{"compound": "ordered Zn₀.₅Hg₀.₅Te", "space_group": "P-4m2, no. 115", "method": "PBEsol", "remark": "doubtful: the gap is so narrow that the bands may be crossed or inverted", "theoretical band gap [eV]": 0.06}
{"compound": "ZB InP", "system": "-2.25% uniaxial strain along [001], other dimensions held", "observed": "unstrained InP (cubic (-43m), F-43m): band gap 1.35 eV", "method": "PBE0@PBE", "theoretical band gap [eV]": 2.05}
{"compound": "ScAl₂N₃", "space_group": "P3m1, no. 156", "system": "+3% uniaxial strain along [0001]", "method": "PBE0", "theoretical band gap [eV]": 4.80}
{"compound": "ordered Mg₀.₅Cd₀.₅S", "space_group": "P3m1, no. 156", "method": "PBE0@PBE", "theoretical band gap [eV]": 3.69}